Simulation summary

Crystal  Space group  Case  Functional  Remark  Maximum zone-center phonon frequency (no LO-TO splitting) [1/cm]
VAu3  I4/mmm  -  DFT-HSE06  not the ground state; without LO-TO splitting  183
YTiNO2  I212121  -  r2SCAN+D3(BJ)  without LO-TO splitting  892
RbCsSe  P4/nmm  -  DFT-PBEsol  without LO-TO splitting  125
YLuCu2Te4  P2/m  -  PET-OMat-S (machine-learned potential)  without LO-TO splitting  171
Ca2InO3F  P4/nmm  -  SevenNet-0 (machine-learned potential)  without LO-TO splitting  662
Cd2Mg2S3Te  R3m  -  DFT-PBEsol  without LO-TO splitting  358
TaVSi4  Cm  -  DFT-PBEsol  without LO-TO splitting  412
Ag2CdI4  I-42m  -2.4% biaxial strain in the (100) plane  vdW-DF-cx  without LO-TO splitting  155
NaScH4  Cmcm  -  PET-MAD-S 1.6+D3(BJ) (machine-learned potential)  doubtful: it relaxed to a cell whose proportions differ from the given one's by over 8%; without LO-TO splitting  1562
La4Sc  R-3m  at p = 2 GPa  DFT-HSE06  without LO-TO splitting  161
Fr2WOCl5  I4mm  at 8 GPa  PET-MAD-S 1.6 (machine-learned potential)  without LO-TO splitting  944
Ba3As2O8  R-3m  -  r2SCAN+D3(BJ)  without LO-TO splitting  842